DFT results

the C54 TiSi2(001) / 3.4 C atoms per nm² / C54 TiSi2(001) junction, listed from the bottom up, close-packed rows parallel, with a the shortest axis and c the longest | PBEsol (remark: the same calculation in r2SCAN missed its lab check; an idealized interface) | work of separation (at the weakest cut) 3.23 J/m²